Simulation summary

trigonal PdF₃ in P321, No. 150, (101̄0) surface, 6.3 Å film by PET-MAD-S 1.6 (machine-learned potential) → surface energy γ 0.35 J/m^2
tetragonal CaY₄Rh₅ in P4/mmm, No. 123, (101) surface, 10.0 Å film by DFT-LDA (remark: doubtful: it includes the strain energy of another functional's geometry) → surface energy γ 1.89 J/m^2
trigonal BaTiV₂O₈ in P3̄m1, No. 164, (101̄0) surface, 14.3 Å film by vdW-DF3-opt1 (remark: doubtful: it includes the strain energy of another functional's geometry) → surface energy γ 1.29 J/m^2
tetragonal Ba₂Y₂Bi₂S in I4/mmm, No. 139, (100) surface, 10.3 Å film by GGA-PBEsol → surface energy γ 0.63 J/m^2
Zr4NbC4 in I4/m, (001) surface, 4.7 Å film by HSE12s (remark: doubtful: it includes the strain energy of another functional's geometry) → surface energy γ 1.81 J/m^2
tetragonal Sc₄RuZn in P4/mmm, No. 123, (101) surface, 12.4 Å film by r²SCAN → surface energy γ 1.61 J/m^2
Sr2CaGa2Ge2 in Immm, (010) surface, 6.9 Å film by PET-OMat-S (machine-learned potential) → surface energy γ 0.67 J/m^2
hexagonal CaCuBi in P6̄2m, No. 189, (101̄0) surface, 12.4 Å film by GGA-PBEsol → surface energy γ 0.72 J/m^2
hexagonal Zr₃Ni₄Si₂ in P6̄2m, No. 189, (101̄0) surface, 16.3 Å film by r²SCAN → surface energy γ 2.29 J/m^2
orthorhombic Pt₅Al in Cmmm, No. 65, (010) surface, 11.7 Å film by r2SCAN+SOC → surface energy γ 1.85 J/m^2
monoclinic VMo₄ in C2/m, No. 12, (100) surface, 12.6 Å film by MS-PBEl (remark: doubtful: it includes the strain energy of another functional's geometry) → surface energy γ 3.09 J/m^2
hexagonal ScPtNiGa in P6₃mc, No. 186, (112̄0) surface, 10.4 Å film by r²SCAN → surface energy γ 1.63 J/m^2